DFT results

compound	space group	functional	shear modulus μ [GPa]	modulus of elasticity in tension [GPa]
Zr3SbN	Cmcm	r2SCAN	72	186